Calculations on CaC$_2$N$_2$S$_2$ (space group C2/c) with PBEsol+D3(BJ) yield an E$_{form}$ of -0.52 eV per atom. With r2SCAN, we obtain for Ca$_3$Y$_3$AsP$_2$S$_3$ (space group Cm) an E$_{form}$ of -2.09 eV per atom.